First-principles data

Formula & Case & Theory & Remark & Segregation energy relative to dopants at the film center (negative when segregation is favored) [eV per N] \\
\hline
unsupported 6-cation-layer ZrO2 (101) slab cleaved from the tetragonal P42/nmc phase & indexed on a 3.6 × 3.6 × 5.2 Å cell, with 2 H2O taken up on each face, doped with 2 N for O and 1 O vacancy per 45 Å² cell, dopants in the outermost cation layer & LDA on r2SCAN+rVV10 geometries & the same calculation in r2SCAN+rVV10 missed its lab check & -1.736 \\
substrate-free HfO2 film 6 cation layers thick, cut parallel to the (001) plane of the monoclinic P21/c crystal & 2×1 cell, bare, doped with 1 N for O and 1 F for O per 53 Å² cell, dopants in the second cation layer & LDA on r2SCAN+rVV10 geometries & the same calculation in r2SCAN+rVV10 missed its lab check & -0.029 \\